DFT results

| Compound | Case | Method | Remark | Result |
|---|---|---|---|---|
| gaseous CoCp(CO)(CNMe)⁻ | doublet, anion of: carbonyl(cyclopentadienyl)(methyl isocyanide)cobalt | ωB97X-D3(BJ) | - | Hirshfeld spin on the bound CO -0.15; Hirshfeld spin population on the methyl isocyanide ligand -0.48 |
| α-cristobalite SiO2(101) slab with 4.9 single Si–OH groups per square nanometer of surface | reaction O-W(NtBu)2(NMe2)* + NH3 → O-W(NtBu)2(NH2)* + HNMe2 (co-reactant's ligand exchange; following O-H* + W(NtBu)2(NMe2)2 → O-W(NtBu)2(NMe2)* + HNMe2; the grafted W is bonded to one O of the surface), 1.63 nm² cell | transition-state theory on r2SCAN+rVV10 | this method missed its lab check on barriers; a higher saddle may lie on the way; the products lie above the transition state | base-10 logarithm of the forward reaction rate (s⁻¹ per vacant site) for the gaseous reactant at 1 Torr and 100 °C -1.7; base-10 logarithm of the forward reaction rate (s⁻¹ per vacant site) for the gaseous reactant at 1 Torr and 200 °C -1.1; base-10 logarithm of the forward reaction rate (s⁻¹ per vacant site) for the gaseous reactant at 1 Torr and 300 °C -0.7; base-10 logarithm of the forward reaction rate (s⁻¹ per vacant site) for the gaseous reactant at 1 Torr and 400 °C -0.4; log10(k_f/s⁻¹) at 100 °C starting from the adsorbed pre-reaction complex 0.0; log10(k_f/s⁻¹) at 200 °C starting from the adsorbed pre-reaction complex 2.3 |
| first transition state (TS1) of Si–O bond cleavage by H2O, assisted by NH3, in the Si(OSiH3)3-OSiH3 cluster model of SiO2 in water | 3 further explicit waters, etchant at 1 mol/L, associative path; at this point: Si-O forms and H transfer | ωB97M-V/SMD//B3LYP-D4 | - | Si–O(leaving group) Wiberg bond index 0.72; intrinsic atomic orbital (IAO) charge on the Si center 1.88 e; IAO charge on the leaving O -1.00 e; Wiberg bond index (WBI) for the incipient Si–O bond 0.24 |
| wurtzite Al0.67Sc0.33N with Zn on 8.33% of the cation sites and O on 8.33% of the anion sites | stress-free, one quasi-random Al28Sc16Zn4N44O4 cell, uniform polarization reversal through the layered hexagonal structure | r2SCAN+rVV10 | this method missed its lab check; real films switch at far lower fields | intrinsic E_c from the steepest slope of the path (forward) 12.3 MV/cm; backward intrinsic coercive field (maximum-slope estimate from the switching path) 11.1 MV/cm |
| amorphous indium gallium zinc oxide with an atomic ratio of In:Ga:Zn = 1:1:4 | Zn atom (bonded to 4 O at 1.87 to 2.11 Å), defect-free, quenched sample 5 | r²SCAN | such values missed their lab check; a learned potential made the glass | ⁶⁷Zn quadrupole coupling C_Q (eQV_zz/h) -29.3 MHz; EFG asymmetry parameter η 0.30 |
| ZrSSe/ZrSe2 heterobilayer (top/bottom) in AbC/AcB stacking, upper layer Se-Zr-S bottom to top | sites lettered from the bottom, anions in capitals, strained to a common lattice | DFT-LDA | not checked against measurements; rough, as the gap is nearly or fully closed | interlayer spacing d (between the facing atomic planes) 2.916 Å; electrostatic potential step Δφ across the slab (vacuum above minus below) 188.9 mV; rigid-layer shear mode frequency 15.3 1/cm; rigid-layer LBM frequency 37.0 1/cm |
| gas-phase reaction W(OH)2Br3 + H2O → W(OH)3Br2 + HBr | - | r2SCAN-D4//ωB97X-D3(BJ) | the same calculation in ωB97M-V missed its lab check on transition metals' reaction enthalpies; strong spin-orbit coupling is left out | ΔH of reaction at 298 K 8.7 kJ/mol |
| zircon-type ZrSiO4 | yttrium incorporated on the zirconium sublattice (YZr), charge 0, spin 1/2, about C1 symmetry, nucleus: O with 1 Si at 1.64 Å and 2 Zr at 2.16 to 2.28 Å, 2.69 Å from the atom with the most spin | HSE | the defect's images may have set the spin's place | atomic p spin population ρ_p (PAW sphere) 0.012 electrons |